Crystal & Symmetry & Method & Remark & E$_{form}$ [eV per atom] \\
\hline
Ge$_2$Sc$_2$Te$_5$ & P$\bar{3}$m1 & MACE-MPA-0 (machine-learned potential) & doubtful: it includes the strain energy of another functional's geometry & -0.68 \\